Computed values

Crystal, Symmetry, Functional, Remark, Result, experimental value
tetragonal Nb₄Hg, I4/mmm, linear response in PBEsol, -, electron-phonon interaction constant λ 1.02, -
rhombohedral Ni₃HgGaS₂, R3̄m, r2SCAN meta-GGA, the magnetic order is undecided, magnetic moment per atom 0.00 μB per atom, -
monoclinic BeSn₂F₆, C2, r2SCAN meta-GGA, -, ε_inf 2.90, -
cubic Pd₃SnH, Pm3̄m, r2SCAN meta-GGA, -, volumetric mass density 10.92 g/cc; energy above the convex hull of competing phases 28 meV per atom; E_coh per atom 3.95 eV per atom; electronic density of states at the Fermi level N(EF) 0.56 per eV per atom, -
orthorhombic iron(III) selenide, Imm2, r2SCAN meta-GGA, -, volume per atom 24.4 Å^3/atom, -
rhombohedral Ni₃Be₂Si₂, R3̄m, r2SCAN meta-GGA, -, volume per atom 10.4 Å^3/atom, -
rhombohedral rubidium tantalate, R3m, DFT (PBEsol), -, computed minimum direct band gap 2.79 eV; computed Eg^SOC 2.14 eV, -
orthorhombic boron nitride, Cmme, r2SCAN+D4, -, static dielectric constant 5.7, "BN (phase not stated): static permittivity = 4 (ceramic, hot-pressed, approximate)"
orthorhombic titanium aluminide, Cmcm, r2SCAN meta-GGA, -, B 122 GPa; shear elastic modulus 65 GPa; E-modulus 166 GPa, "TiAl (P4/mmm): Young's modulus = 176 GPa; TiAl (γ, P4/mmm): bulk modulus = 110 GPa (298 K), shear modulus = 75.7 GPa (298 K)"
LaAuPb2, P4/nmm, r2SCAN meta-GGA, -, volume per atom 27.9 Å^3/atom, -
tetragonal strontium bismuth tantalate, I4/mmm, r2SCAN meta-GGA, -, magnetic moment per atom 0.00 μB per atom, -
rhombohedral Li₂PrBr₃, R3m, "PBEsol, Reuss's bound at 300 K", -, PBEsol-calculated K_Reuss at 300 K 33 GPa, -
CsPb2Nb3O10, P4/mmm, HSE06 hybrid DFT, -, ε_inf 4.73; wavenumber of the lowest optical phonon at the Γ point -127 cm-1; ω_max(Γ) with LO–TO splitting 971 cm-1, -
hexagonal Ru₃B₅, P6̄m2, r2SCAN meta-GGA, -, "r2SCAN square-wire resistivity ρ (w = 8 nm, T = 300 K) 21.6 μΩ cm", -
orthorhombic magnesium chromite, Cmcm, r2SCAN+U, -, magnetic moment per atom 0.00 μB per atom, -
monoclinic NH₄OF₅, C2, r2SCAN meta-GGA, -, magnetic moment per atom 0.00 μB per atom, -
tetragonal PbInBSe₄, I4̄, r2SCAN+rVV10, -, energy above the convex hull of competing phases 38 meV per atom, -
Ba2N, R-3m, DFT (PBEsol), -, logarithmic average phonon frequency ω_log 15.9 meV; London penetration depth λL in the clean limit 109 nm; ξ_clean 150 nm; superconducting gap anisotropy on the Fermi surface 65 %; twice the first moment of the Eliashberg function α²F(ω) 258 meV², -
cubic RbK₂P, Fm3̄m, r2SCAN+rVV10, -, volumetric mass density 2.61 g/cc; energy above the convex hull of competing phases -2 meV per atom; E_coh per atom 1.90 eV per atom, -
orthorhombic K₂CdSn, Cmcm, HSE06 hybrid DFT, -, computed minimum direct band gap 0.59 eV, -
cubic Mg₂PdSi, F4̄3m, "r2SCAN, from the optical spectrum", -, intraband plasma energy ħω_p 3.18 eV, -
tetragonal AcMgBiAs, I4/mmm, r2SCAN+rVV10, -, "planar-surface αs 50 %; plasmonic quality factor −ε1/ε2 at 555 nm 0.00; spectral reflectance at 555 nm 35 %; visible light transmittance of a film 10 nm thick 44 %; ΔR between polarizations at 555 nm 13 points; ωp,mid/ωp,max (principal values) 1", -
KH4Cl5, I-42m, r2SCAN+rVV10, -, computed band gap 6.24 eV, -
rhombohedral AgZnF₃, R3̄c, HSE06 hybrid DFT, -, computed band gap 3.72 eV, -
cubic Ba₃SiS, Pm3̄m, r2SCAN meta-GGA, -, formation energy from the elements -0.89 eV per atom, -
SrAsH, R3m, r2SCAN meta-GGA, -, volumetric mass density 4.05 g/cc; energy above the convex hull of competing phases -14 meV per atom; E_coh per atom 3.21 eV per atom, -
tetragonal SrTh₂N₂F₄, P4/nmm, r2SCAN meta-GGA, -, magnetic moment per atom 0.00 μB per atom, -
orthorhombic LiCa₂PtN₂, Pmmm, DFT (PBEsol), -, volumetric mass density 5.36 g/cc; electronic density of states at the Fermi level N(EF) 0.15 per eV per atom, -
monoclinic PbSnI₄, C2/m, HSE06+D3, -, formation energy from the elements -0.59 eV per atom, -
MgPdCd, I4mm, r2SCAN meta-GGA, -, magnetic moment per atom 0.00 μB per atom, -
RhIrO4, Pmn21, "r2SCAN, from the optical spectrum", -, intraband plasma energy ħω_p 3.11 eV, -
tetragonal ThPa₃Co₄Sn₄, P4̄m2, r2SCAN meta-GGA, -, magnetic moment per atom 0.00 μB per atom, -